Calculated properties

| crystal | space group | method | elastic stiffness coefficient c$_{13}$ [GPa] | elastic stiffness coefficient c$_{33}$ [GPa] | elastic stiffness coefficient c$_{44}$ [GPa] | Poisson's ratio ν$_{H}$ in the Hill approximation | v$_{L}$ (polycrystal) [km/s] | polycrystalline transverse sound velocity [km/s] |
|---|---|---|---|---|---|---|---|---|
| Sn$_{2}$AsTe | No. 166 | GGA-PBEsol | 51.47 | 78.38 | 25.16 | 0.388 | 3.383 | 1.449 |